According to r2SCAN+rVV10, TaCl5 adsorbed on Ge(100)-(2×1) with one OH and one H per dimer, all OH on the same side of the row (adsorbed as the whole molecule, 0.78 per square nanometre) (remark: a bond of the surface opens) has an adsorption-induced deformation energy of the surface of 2.40 eV, an energy cost of distorting the adsorbate from its free geometry to its adsorbed geometry of 1.53 eV, an interaction energy between the distorted adsorbate and distorted surface of -5.89 eV, an E_c^nl contribution to E_ads of -0.52 eV, a ΔZPE of adsorption of 0.01 eV and a highest harmonic vibrational frequency of the adsorbate of 392 cm⁻¹.